Compound  Space group  Method  Result
BaCaGeO₄  Pnma  DFT (r2SCAN)  binding energy of a hydrogen-like donor 37.1 meV; orbital radius of a hydrogen-like donor 12.1 Å; static permittivity that screens a point charge 16.5
AgAl4O7  C2/m  DFT (r2SCAN)  density 4.36 g/cm³; cohesive energy 5.82 eV/atom